Computed values

NNaOZr (No. 59) by r2SCAN+rVV10 → ΔEf -2.24 eV per atom
MnO5ScTh (No. 2) by r2SCAN+U → ΔEf -3.40 eV per atom
Ni2Cr2Se5 (I4/mmm) by r2SCAN+rVV10 → ΔEf -0.37 eV per atom
Al10Co3Fe7 (No. 10) by DFT (PBEsol) → ΔEf -0.42 eV per atom
Fe2GaNi (No. 129) by r2SCAN meta-GGA → ΔEf -0.21 eV per atom
LiN2W (No. 194) by r2SCAN meta-GGA → ΔEf -0.67 eV per atom
Se3Sn (No. 11) by r2SCAN+rVV10 → ΔEf -0.04 eV per atom
FePt2Ru (No. 139) by r2SCAN meta-GGA → ΔEf -0.12 eV per atom
La3O4 (C2/m) by r2SCAN meta-GGA → ΔEf -3.48 eV per atom
AlInN4Sn3 (No. 1) by r2SCAN meta-GGA → ΔEf -0.28 eV per atom
MnNbS2 (No. 160) by r2SCAN+rVV10 → ΔEf -0.98 eV per atom
TiTcO4 (Pnc2) by r2SCAN meta-GGA → ΔEf -2.48 eV per atom
AsO6Sc3 (No. 2) by r2SCAN+rVV10 → ΔEf -3.23 eV per atom
Ag2Br6Tc (No. 162) by r2SCAN meta-GGA → ΔEf -0.51 eV per atom
Nb2Se5 (No. 11) by r2SCAN+rVV10 → ΔEf -0.86 eV per atom
Mg3Se5Ti (No. 11) by r2SCAN+rVV10 → ΔEf -1.36 eV per atom